First-principles data

CuCoIrS4 [Imma]
functional: r²SCAN
unscreened free-carrier plasma energy ħω_p: 1.80 eV
unscreened plasma energy (minimum over polarisation directions): 1.44 eV
lowest plasmon energy ħω_pl: 22.10 eV
solar absorptance of an opaque sample: 62 %
T_vis of a 10 nm film: 35 %
spectral width of the hyperbolic regime: 0.00 eV